monoclinic ZnN₄H₈Br₂ [C2/m, no. 12], ε_biax = +1% in the (001) plane / r²SCAN / cell length a: 9.402 Å / b-axis length: 8.340 Å / c-axis lattice parameter: 4.169 Å / mass density: 3.057 g/cc / mean distance to the closest neighbouring atom: 1.300 Å / d_min(Br–first shell): 2.524 Å